First-principles data

formula  space group  system  method  result
In₆GaAs₅Sb₂  #8  -  vdW-DF-cx  calculated E_gap (HOMO-LUMO) 0.000 eV
Ga₇AlTe₄Se₄  #156  Pb-for-Ga substitution (site 5 of 7), 1 in every 21 substituted  CAM-B3LYP  calculated E_gap (HOMO-LUMO) 1.126 eV; max. atomic spin moment ms 0.160 μ_B